beta-Ga2O3 (C2/m), Mo on Ga's site, in its lowest form at each charge | DFT-HSE06 (remark: the supercell may bias an open shell's anisotropy; not checked against measurements) | change in formation energy at a hydrostatic volume change of -1.5% (charge +1, Fermi level at the valence band top): 81 meV | change in formation energy at a hydrostatic volume change of +1.5% (charge +1, Fermi level at the valence band top): -78 meV | change in formation energy at -2% biaxial strain in the (001) plane (charge +1, Fermi level at the valence band top): 140 meV | change in formation energy at +2% biaxial strain in the (001) plane (charge +1, Fermi level at the valence band top): -58 meV | change in formation energy at -1% strain under uniaxial stress along [100] (charge +1, Fermi level at the valence band top): 4 meV | change in formation energy at +1% strain under uniaxial stress along [100] (charge +1, Fermi level at the valence band top): -1 meV
CuAl (C2/m), complex of one Al atom on an Cu site and one Cu vacancy, beta = 125° | RPBE + transition-state theory with r²SCAN vibrations (remark: the same calculation in r2SCAN missed its lab check on diffusion in compounds; a lower path may exist; the path runs obliquely to this direction) | log10 of the defect's own diffusion coefficient in cm²/s at 300 °C (along c): -13.1
reaction MoH2(EtCp)2* + H* → MoH2(EtCp)* + EtCpH* on Mo(110), EtCpH: 1-ethylcyclopentadiene | optB88-vdW//rev-vdW-DF2 (remark: this method puts whole depositions too far uphill) | reaction energy (each species adsorbed separately): 0.20 eV
amorphous mixed oxide of indium, gallium and zinc in the atomic proportions 10:1:1, O atom (bonded to 3 In and 1 Ga; 3.56 Å from the defect) at an O vacancy (charge +2; the missing O was bonded to 4 In; nearest metals In at 2.1 Å, In at 2.3 Å, In at 2.7 Å, In at 2.9 Å and In at 3.2 Å) | DFT-r2SCAN (remark: not checked against measurements; a learned potential made the glass; without the cell's charged background, about 0.2 eV higher per unit of positive charge; with the core hole its sign may differ) | initial-state O 1s binding-energy shift (relative to its element's mean in the defect-free film): 0.28 eV | initial-state O 1s binding-energy shift (relative to the same atom without the defect): -0.03 eV
Si(100)-(2×1):Cl with one Cl per dimer atom, etch step (*Si)2SiCl2 + HF(g) → (*Si)SiCl2F + *SiH (HF breaking the Si-Si back bond; once the site has reacted with 1 Cl2), supercell cross-section 1.18 nm² | transition-state theory on RPBE//r²SCAN+rVV10 (remark: r2SCAN+rVV10 missed its lab check on barriers; includes the strain of a crowded layer) | log10 of the rate of crossing the barrier in s⁻¹ (from the gas at 1 Torr, per free site, 25 °C): -22.4 | log10 of the rate of crossing the barrier in s⁻¹ (from the gas at 1 Torr, per free site, 250 °C): -11.8 | log10 of the rate of crossing the barrier in s⁻¹ (from the gas at 1 Torr, per free site, 600 °C): -6.0
a-Al2O3 (7.2 OH/nm²), reaction [C6H6N]* + WCl5 → Cl* + [C6H6N]WCl4 at a full inhibitor layer of aniline (bound by aniline + OH* → C6H6N* + H2O; 4.5 per nm²), less one molecule per cell,, in-plane cell area 1.11 nm², pressure of the gas 10 Pa | transition-state theory on optB88-vdW//r²SCAN+rVV10 (remark: not checked against measurements; one patch of a glass that a learned potential made; the slab has a lower form; with estimated vibrations) | Arrhenius activation energy of the reaction from the adsorbed state (400 °C): 0.53 eV | log10 of the rate constant of the reaction from the adsorbed state in s⁻¹ (400 °C): 6.9 | log10 of the reaction probability per collision (400 °C): -4.8
Mg2Ir5BeB2 (P4/mbm), r²SCAN geometry | PBEsol + Boltzmann transport with a constant relaxation time (remark: the same calculation in r2SCAN missed its lab check on Hall coefficients for a constant mean free path; may not be converged; so anisotropic that a polycrystal's value can lie far from the mean) | ordinary weak-field Hall coefficient at 295 K (negative if electron-like) (field along a): 1.36 ×10⁻¹⁰ m³/C | ordinary weak-field Hall coefficient at 295 K (negative if electron-like) (field along c): 4.16 ×10⁻¹⁰ m³/C | ordinary weak-field Hall coefficient at 295 K (negative if electron-like) (averaged over directions): 2.29 ×10⁻¹⁰ m³/C
Ta on Mo's site beside a vacancy of Se in free-standing monolayer 2H-MoSe2 | r²SCAN+rVV10 | most stable charge with Fermi level in mid gap: -1 e
freestanding (110)-oriented film of rocksalt MgO (Fm-3m, 10 cation layers thick), 2×2 cell, with 1 × (3 O replaced by 2 N) on each face per 50 Å² cell | r²SCAN+rVV10 (remark: the same calculation in HSE06 missed its lab check; the k-mesh can miss a band edge) | ionisation energy (from the bulk band edge, mean of both faces): 5.69 eV
Ru (P63/mmc), substitutional Co solute on the Ru site at the core of a basal-slip ⟨a⟩ edge dislocation, b = 1/3⟨11-20⟩, line direction ⟨1-100⟩, slip plane (0001), one defect per 9.3 Å of dislocation line | DFT-PBEsol | distance from Co to its nearest atom (at the core): 2.44 Å | Löwdin charge of Co (at the core): 0.35 e | distance of its best site from the core's centre: 1.6 Å | excess Voronoi volume of its best site in the clean core: -2.6 %
ligand exchange reaction [FeF(H2O)5]⁺ + F⁻ → [FeF2(H2O)4] + H2O in water | ωB97M-V/SMD//B3LYP-D4 with 12 explicit outer waters (remark: this method missed its lab check; the method's mean absolute error on like measurements is 1.8 log units) | log10 of the binding constant at 25 °C: 0.4 | standard Gibbs energy of reaction at 25 °C: -2.3 kJ/mol
interstitial H atom in the subsurface layers of the Co/Si-terminated CoSi2(110) slab, areal hydrogen concentration 1.2 nm⁻², lowest-energy configuration with the atom 2.15–4.3 Å below the surface | rev-vdW-DF2 (remark: this method missed its lab check on pure metals) | absorption energy (H taken from gaseous ½ H2, negative if exothermic): 0.79 eV | energy relative to H on the surface: 1.04 eV
α-cristobalite SiO2(101) with 4.9 single silanols per nm², then modified (added HCl: 3.7 per nm²), recoil ejection of HCl from the surface, kick along the outward normal to the group HCl as a whole, which has no covalent bonds to the surface and whose Cl is outermost, 1.63 nm² cell at 0 K | r²SCAN molecular dynamics (remark: not checked against measurements) | threshold recoil energy: 0.73 eV | ratio of the threshold recoil energy to the frozen-atom removal energy: 0.95
IrSi deposition on the Si-terminated (011) face of IrSi (indexed with b < a < c) by thermal ALD with successive exposures to Ir(C5H7O2)3 and Si3H8, doses: 10 Pa for 2 s then 100 Pa for 10 s, with 5 s purges, acac: acetylacetonate | a mean-field microkinetic model on rev-vdW-DF2 (worse than guessing on published processes) (remark: this model missed its lab check; growth from the precursor alone may be false; the model has no sink for the precursor's carbon, so any that stays limits growth; no growth of IrSi, with solid SiO2 favoured; that may be false, as this functional puts deposition too far uphill) | net Ir growth per cycle (100 °C): 0.00 atoms/nm² | net Si growth per cycle (100 °C): 0.00 atoms/nm²
2H-WSe2 (P63/mmc), B_i center | r²SCAN+rVV10 (remark: the spin is unsure; a lower state may be missing) | unpaired electrons (charge +1): 0.0 | unpaired electrons (charge 0): 1 | unpaired electrons (charge -1): 0.0 | local moment on the B atom (charge 0, in its PAW sphere): 0.06 μB
unsupported (111) nanosheet comprising 5 cationic layers of m-Hf0.5Zr0.5O2 (P21/c), Hf/Zr alternating plane by plane, coverage of 4 added O (as peroxide) per 49 Å² on each face | r²SCAN+rVV10 (remark: not checked against measurements) | mean bond length of O bound to 3 cations (at the face with the higher vacuum level): 2.06 Å | mean Bader charge of O bound to 3 cations (at the face with the higher vacuum level): -1.28 e | mean bond length of O bound to 4 cations (at the face with the higher vacuum level): 2.23 Å | mean Bader charge of O bound to 4 cations (at the face with the higher vacuum level): -1.36 e | mean bond length of peroxide O bound to 1 cation (at the face with the higher vacuum level): 2.05 Å | mean Bader charge of peroxide O bound to 1 cation (at the face with the higher vacuum level): -0.56 e
low-density amorphous InGaZnO4 (5.53 g/cm³), O atom (bonded to 2 Ga and 1 Zn; 2.95 Å from the defect) at an O vacancy (charge +2; the missing O was bonded to 1 In, 2 Ga and 1 Zn; nearest metals Ga at 2.1 Å, Ga at 2.2 Å, In at 2.5 Å, Zn at 2.8 Å and Ga at 3.7 Å) | HSE06 on r²SCAN geometries (remark: such values missed their lab check; a learned potential made the glass) | quadrupole coupling C_Q of ¹⁷O: -6.46 MHz
clean Cu(100), ordered monolayer of the carboxylic acid C13H26O2 (R-COOH → RCOO* + ½ H2, R = dodecyl), packing density 5.26 molecules/nm², 2 per supercell | optB88-vdW on rev-vdW-DF2 geometries (remark: this kind of calculation missed its lab check; such changes were mostly too negative; noisy by about 0.05 eV) | change in work function on coating: -0.73 eV
wurtzite GaN, Pt_Ga center | DD-RSH-CAM | emission width at 300 K (electron capture at charge +1): 0.52 eV
gas-phase ion-pair formation e⁻ + SiCl2(OMe) → SiCl(OMe)⁺ + Cl⁻ + e⁻ | CCSD(T)//ωB97X-D3(BJ) (remark: not checked against measurements) | thermochemical threshold energy at 0 K: 8.26 eV
reactant complex of the gas-phase reaction CH3CH2OH + Si(OH)3(Si(OH)3) → SiH(OH)3 + Si(OH)3(OCH2CH3), singlet; second reactant: a molecular model of an oxygen vacancy, which is an Si-Si bond; surface modeled: silica | PW6B95-D3(BJ)//ωB97X-D3(BJ) (remark: not checked against measurements) | enthalpy at 298 K relative to the separated reactants: -43.1 kJ/mol
gaseous GaCl2(NH3), name: amminedichlorogallium | r²SCAN-D4//ωB97X-D3(BJ) (remark: not checked against measurements) | vertical ionization energy: 8.05 eV | adiabatic ionization energy: 6.75 eV | vertical electron affinity: 1.30 eV | adiabatic electron affinity (the anion is in loosely held pieces): 2.24 eV | anion vertical detachment energy (the anion is in loosely held pieces): 3.74 eV
oxidative addition reaction Ir(CH2CHCH2)(CO)2 + SiH2Cl2 → IrH(CH2CHCH2)(SiHCl2)(CO)2 in the gas phase | PW6B95-D3(BJ)//ωB97X-D3(BJ) (remark: the same calculation in ωB97M-V missed its lab check on activation energies) | activation enthalpy at 298 K (from separated reactants, singlet path): -2.8 kJ/mol
zincite (ZnO), N_O center | DFT-r2SCAN | distance from the N atom to its nearest neighbour, Zn (charge +1): 1.95 Å | displacement of the N atom from the lattice site (charge +1): 0.02 Å | distance from the N atom to its nearest neighbour, Zn (charge 0): 1.94 Å | displacement of the N atom from the lattice site (charge 0): 0.01 Å
hydrogenated amorphous silicon carbide (SiC:H) with 42% H (modelled as Si40C44H60), reaction Si-Si + HF → Si-F + H-Si of one molecule with one Si-Si bond, at one 2.21 Å bond picked as typical, with the attacked Si bonded to 1 H, 2 C and 1 Si, and the leaving Si to 3 C and 1 Si at angles of 88°, 100° and 115° to the bond | transition-state theory on r²SCAN+rVV10 (remark: not checked against measurements; the glass is a bond-switching model; other bonds change too; may be several orders of magnitude too high; the attacked bond doesn't fully break; no tunnelling or back reaction) | log10 of the rate constant in s⁻¹ (once the molecule is beside the bond, 25 °C): -19.7 | log10 of the rate per bond in s⁻¹ (in equilibrium with the gas at 1 bar, 25 °C): -20.1
gaseous CoO(CO)3 | ωB97X-D3(BJ) | dipole moment: 3.95 D
IrOF2⁻(g) → IrF2(g) + O⁻(g) | ωB97M-V//ωB97X-D3(BJ) (remark: not checked against measurements; unsure, as CCSD(T) disagrees; includes a large, rough spin-orbit shift) | dissociation energy at 0 K: 5.36 eV
a-Si3N4 surface bearing 4.3 NH2 groups and 4.3 NH groups per nm², reaction [C6H5S]* + Ru(tmm)(CO)3 → [C6H5S]Ru(tmm)(CO)2* + CO (Ru(tmm)(CO)3 = tricarbonyl(trimethylenemethane)ruthenium) at a full inhibitor layer of benzenethiol (bound by PhSH + NH2* → C6H5S* + NH3; 3.4 per nm²), less one molecule per cell,, simulation cell cross-section 1.16 nm² | ωB97M-V//r²SCAN+rVV10 (remark: not checked against measurements; its edge-sharing tetrahedra may be unusually reactive; one patch of a glass that a learned potential made; the slab has a lower form) | reaction energy (from the separated reactants to the adsorbed products): 1.25 eV | reaction energy (from the separated reactants to the separated products): 1.26 eV
an O vacancy with added 2 F near the interface of amorphous Al2O3 on amorphous In3GaZn2O8, 6.7 Å into the amorphous In3GaZn2O8 from interface 2 | DFT-r2SCAN (remark: one site in one model; shallow levels aren't counted) | stable charge across the gap of amorphous In3GaZn2O8: 0.00 e
OH on Co/Si-terminated CoSi(100) | r²SCAN+rVV10//rev-vdW-DF2 (remark: the same calculation in rev-vdW-DF2 missed its lab check; the energy of spin polarization is rev-vdW-DF2's; the slab's lower magnetic state isn't used) | formation energy (against H2O(g) and H2(g)): -0.99 eV
gas-phase reaction ZnFCl → ZnCl + F | a collision-limit estimate on PBE0-D3(BJ) (remark: not checked against measurements) | log10 of an upper bound on the high-pressure rate constant in s⁻¹ (200 °C): -36.6 | log10 of an upper bound on the high-pressure rate constant in s⁻¹ (300 °C): -27.3 | log10 of an upper bound on the high-pressure rate constant in s⁻¹ (400 °C): -20.7
otherwise H-terminated Si(001)-(2×1), reaction CH3* + H* → CH4(g) (recombinative desorption) at neighbouring atoms of two dimers in one row (Ge-CH3 and Ge-H), periodic surface cell, 2.36 nm² | HSE06-D3(BJ)//r²SCAN+rVV10 with a CCSD(T) cluster correction (remark: r2SCAN+rVV10 missed its lab check on barriers; a state with two lone dangling bonds may have a lower, spin-polarized form) | activation barrier (from the start of the path): 2.87 eV